Calculated properties

Compound	Space group	Method	Energy of formation [eV/atom]
CdMg3ZnSTe4	Cm	DFT-PBEsol	-0.72
Ca-Hg-Ga compound Ca3Hg2Ga	P4/mmm	optB86b-vdW	-0.58
Pd-Al compound PdAl2	Fm-3m	DFT-PBEsol	-0.61
Y3SbTe2	P-3m1	DFT-PBEsol	-1.35
Ag-Au-Cu compound Ag2AuCu	P4/mmm	DFT-PBEsol	0.02
Hf3NbCN3	P3m1	PET-OMat-S (machine-learned potential)	-1.36
Ta-Ag-Ga compound TaAg2Ga3	P4mm	hybrid DFT (HSE06)	0.05
potassium lutetium vanadium oxide (K3LuV2O8)	P-3m1	r2SCAN+D3(BJ)-ATM	-2.82
potassium bismuth sulfide	P-3m1	RPA@r2SCAN	-0.94
vanadium platinum boride (V3PtB4)	Pmmm	PET-OMat-S (machine-learned potential)	-0.70
Ta-W-Nb compound TaW2Nb2	I4/mmm	BEEF-vdW	-0.06
Nb-W-Mo compound Nb2WMo	Fm-3m	hybrid DFT (HSE06)	-0.08